First-principles data

| compound | symmetry | system | method | remark | result |
|---|---|---|---|---|---|
| GaN(0001) surface with 75% of the surface Ga sites terminated by NH2 and 25% by NH3 | - | band of the symmetric N-H stretch of weakly hydrogen-bonded NH2 bonded to Ga (6 modes per cell), in-plane cell area of 1.0 nm² | DFT (PBEsol) | not checked against measurements; the slab has an unscreened polarization field | IR intensity per cell with the field normal to the surface 0.6 km/mol |
| Pca2_1 HfO2 (100) slab in vacuum (2 cation layers) | - | polar axis ∥ c, double-sided H2O adsorption at 2 per 25 Å² per face | r2SCAN+rVV10 | this method missed its lab check; rough, as the bare film leaves this phase | integral adsorption energy per H2O, starting from the uncovered film (negative for exothermic uptake) -1.417 eV |
| low quartz (SiO2) | - | nearest-neighbor C(O)–Cu(i) pair, charge 0, spin 1/2, about C1 symmetry, nucleus: O with 2 Si at 1.61 Å, 3.36 Å from the atom with the most spin | PBEsol on HSE06 geometries | - | isotropic hyperfine parameter a for ¹⁷O -4.28 MHz; ¹⁷O axial hyperfine parameter b with A∥ = a + 2b -0.95 MHz; nuclear quadrupole coupling constant of ¹⁷O -5.26 MHz; atomic spin population (Voronoi partitioning) 0.011 electrons |
| InGaZnO4 in the amorphous phase | - | O atom (bonded to 1 In, 2 Ga and 1 Zn; 3.84 Å from the defect) at an O vacancy (charge +2; the missing O was bonded to 1 In, 1 Ga and 1 Zn; nearest metals In at 2.1 Å, Ga at 2.3 Å, Zn at 2.4 Å, In at 3.0 Å and In at 3.4 Å) | DFT (r2SCAN) | such values missed their lab check; a learned potential made the glass | C_Q(¹⁷O) -2.51 MHz; asymmetry parameter of the nuclear quadrupole interaction 0.46 |
| breakup of the free negative ion RuCl(CO)⁻ into Ru(CO)⁻ and Cl fragments | - | - | ωB97M-V//ωB97X-D3(BJ) | not checked against measurements; unsure, as CCSD(T) disagrees | dissociation energy (T = 0 K) 5.08 eV |
| beta-Ga2O3 | C2/m | interstitial N, in its lowest form at each charge | DD-r2SCAN | the supercell may bias an open shell's anisotropy; not checked against measurements | minimum principal component of the elastic dipole tensor, charge state +1, Fermi level at the valence band maximum (positive for expansion) 9.1 eV; middle eigenvalue of the elastic dipole tensor, charge state +1, E_F at the valence band maximum (positive for lattice expansion) 11.1 eV; highest elastic dipole principal value for the defect with charge +1, Fermi level at the top of the valence band (expansion positive) 22.8 eV |
| hydroxylated anatase TiO2(001) slab with 4.7 terminally bound OH per nm² of surface | - | surface O atom (bonded to H and Ti, and to Ti of the adsorbate; donating an H bond to O; level with the adsorbate-free surface's top heavy atom) beside the adsorbed product of the step O-Ti(OiPr)3* + O3 → O-Ti(OiPr)2(OCMe2-OOOH)* (earlier: Ti(OiPr)4 binds at O-H and loses OiPr as iPrOH), θ = 0.78 nm⁻² | r2SCAN on r2SCAN+rVV10 geometries | the real surface's full reconstruction is left out; the product may have lower forms | Q_Bader of O (ground state) -1.26 e; q_Bader(O) with the core hole (hole charge included) -0.82 e |
| Mo(110) surface with a 1/2 ML (2×1) oxygen overlayer in threefold sites | - | C atom (bonded to 2 H, C and Zn, and to Mo of the surface) of intact adsorbed ZnEt2, θ = 0.89 nm⁻² | PBEsol ΔSCF on r2SCAN+rVV10 geometries | not checked against measurements; at best metastable, as a reacted form is lower | core-level C 1s binding-energy shift (relative to C bonded to 2 H, C and Zn in gaseous ZnEt2, after adding the adsorbate-free surface's work function) -0.99 eV |
| isolated neutral Cs–Pb atom pair | - | for the lowest-energy unrestricted determinant found | scalar-relativistic MP2 | unlike r2SCAN's | number of excess majority-spin electrons at a distance of 0.9 Å 3 |
| Cu2O(100) slab with 5.6 bridge-bonded OH per nm² (native Cu oxide model) | - | reaction [C2H3O2]* + MoCl5 → Cl* + [C2H3O2]MoCl4* at a full inhibitor layer of acetic acid (bound by AcOH + OH* → C2H3O2* + H2O; 5.6 per nm²), A = 1.43 nm² per cell | optB88-vdW//r2SCAN+rVV10 | not checked against measurements; its electronic state is in doubt; the top may be a constrained point on the way into the layer | transition-state energy relative to the separated reactants -0.37 eV |
| the gas-phase dissociative electron attachment e⁻ + CClBr3 → CClBr2 + Br⁻ | - | - | r2SCAN-D4//ωB97X-D3(BJ) | not checked against measurements | thermodynamic energy threshold E_thr at 0 K -1.24 eV |
| the reaction SiHI3* → SiI3* + H* on Si-terminated tetragonal WSi2(112) | - | - | harmonic transition-state theory on r2SCAN+rVV10//rev-vdW-DF2 | the same calculation in rev-vdW-DF2 missed its lab check on barriers; further bonds break past the saddle | log10 of the reverse rate coefficient in s⁻¹ per surface site at 300 °C, for unit coverages of the reacting species -2.5; log10 of the reactive uptake coefficient per gas-surface collision at T = 300 °C -0.1 |
| amorphous indium gallium oxide with an atomic In:Ga ratio of 1:1 | - | mean spectrum of 8 random O atoms, defect-free quenched configuration #4, spectral broadening 1 eV, measured ZnO peak used as the energy calibration standard | r2SCAN with a full core hole | not checked against measurements; a learned potential made the glass | O K-edge XAS peak cross-section (1st of 2 peaks) 0.89 Mb; cross section at the 2nd of 2 maxima in the O K-edge NEXAFS 0.85 Mb |
| zirconium-doped HfO2, monoclinic P21/c polymorph, 50% cation-site doping | - | unstressed, disorder represented by a single Hf16Zr16O64 quasirandom cell | r2SCAN+rVV10 | - | ρ 8.000 g/cc; effective polar phonon frequency 348 cm-1 |
| gas-phase reaction SnH2(PMe3) → SnH2 + PMe3 | - | - | a collision-limit estimate on PBE0-D3(BJ) | not checked against measurements | upper-limit estimate of log10(k_∞ / s⁻¹) at T = 200 °C 2.8; upper-limit estimate of log10(k_∞ / s⁻¹) at T = 300 °C 5.3; upper-limit estimate of log10(k_∞ / s⁻¹) at T = 400 °C 7.0 |
| short-circuited SrVO3(001)/Hf0.5Zr0.5O2(001)/SrVO3(001) capacitor with a polar Pca2_1 film and VO2-terminated electrodes | - | 8 cation planes thick, ordered alloy, cubic perovskite SrVO3 strained to fit the film, abrupt single-domain model, polarization counted from cubic fluorite, planes counted from the interface that the polarization points away from | r2SCAN+rVV10 | not checked against measurements; the electrode is strained by up to 6.8%; an electrode reconstructed | out-of-plane polar shift between the cation and anion sublattices at cation layer 2 0.27 Å; out-of-plane polar shift between the cation and anion sublattices at cation layer 3 0.30 Å; out-of-plane polar shift between the cation and anion sublattices at cation layer 4 0.30 Å; out-of-plane polar shift between the cation and anion sublattices at cation layer 5 0.30 Å; out-of-plane polar shift between the cation and anion sublattices at cation layer 6 0.31 Å; out-of-plane polar shift between the cation and anion sublattices at cation layer 7 0.34 Å |
| gaseous MoF4(OH) | - | name: tetrafluoro(hydroxo)molybdenum | ωB97M-V without VV10//ωB97X-D3(BJ) | - | μ 1.43 D |
| zincblende AlP | F-43m | F(P) defect, zero net charge, vacancy-interstitial-type complex with fluorine off-center, concentration 1x10^20 cm^-3 | r2SCAN + T-matrix and Boltzmann transport | this method missed its lab check | loss of lattice thermal conductivity (LTC) at 300 K 59 %; excess thermal resistivity at 300 K 14 m K/kW |
| F interstitial solute at the 70° (10 -6 -4 1)/(8 -6 -2 -9) asymmetric GB in hcp-Ru | - | number 2 of 79 candidate sites, most stable first, ranked by a machine-learned force field, solute areal density 0.99 nm⁻² | DFT (r2SCAN) | - | shortest F-Ru contact 2.18 Å; net atomic charge of the F solute from Bader analysis -0.73 e; V_Voronoi(F solute) 13.6 Å3 |
| the gas-phase ion-pair formation e⁻ + In(allyl)Me2 → InMe2⁺ + allyl⁻ + e⁻ | - | - | r2SCAN-D4//ωB97X-D3(BJ) | not checked against measurements | thermodynamic energy threshold E_thr at 0 K 7.35 eV |
| unsupported (100) nanosheet comprising 2 cationic layers of antipolar Pbca-ZrO2 | - | clean slab, indexed to a 10.1 × 5.3 × 5.1 Å bulk cell | r2SCAN+rVV10 | not checked against measurements | tensile (+) or compressive (−) surface stress along the cell's 5.08 Å axis -3.74 N/m; in-plane surface stress normal to the 5.08 Å lattice vector (positive = tensile) -0.20 N/m; absolute off-diagonal component of the surface stress tensor, with one axis along the 5.08 Å cell edge 0.00 N/m |
| diamond cubic Si | Fd-3m | nearest-neighbor B(Si)–N(Si) pair, charge 0, C3v symmetry, local vibrational mode: the highest of 2, 2-fold degenerate | DFT (r2SCAN) | - | harmonic vibrational frequency shift on substituting ¹⁰B for the defect's ¹¹B 26.7 cm-1 |
| Zn_Ti in γ-TiAl(110) (Al termination, site depth 1.3 Å) | - | Miller indices refer to the four-atom cell | RPBE on rescaled rev-vdW-DF2 geometries | the same calculation in rev-vdW-DF2 missed its lab check on pure metals | substitution energy of Zn for Ti relative to bulk Zn and bulk Ti 0.32 eV; ΔE_seg (this site minus the equivalent site at 4.2 Å depth) -0.04 eV |
| BN | F-43m | Mg migration by the interstitial mechanism, path: the lowest for long-range travel, charge +2 | hybrid DFT (HSE06) | not checked against measurements | lowest eigenvalue of the saddle-point elastic dipole tensor relative to the orientation-averaged ground state (positive for lattice expansion) -19.3 eV; ΔP_2 (ΔP_1 ≤ ΔP_2 ≤ ΔP_3), principal values of the saddle-point elastic dipole minus the orientation-averaged ground-state dipole, positive = expansive 23.6 eV; max. principal value of the migration dipole tensor, transition state minus orientational average of the ground state (> 0 for expansion) 23.6 eV |